{"compound": "indium monotelluride", "space_group": "No. 166", "system": "two-dimensional crystal, 2 ML", "method": "HSEsol", "ionisation energy [eV]": 5.49}
{"compound": "VNi", "space_group": "P4/nmm", "system": "(101) surface, 10.3 Å film", "method": "GGA-PBEsol", "electronic DOS in a window of about ±0.2 eV centered on the Fermi energy [states/eV per atom]": 1.181}
{"compound": "HfAgZn", "space_group": "P4/nmm", "system": "(001) surface, 10.7 Å film", "method": "r²SCAN", "electronic DOS in a window of about ±0.2 eV centered on the Fermi energy [states/eV per atom]": 1.075}
{"compound": "AlTe", "space_group": "C2/m", "method": "rVV10", "remark": "doubtful: it relaxed to a cell whose proportions differ from the given one's by over 8%", "V/N [Å3/atom]": 32.2}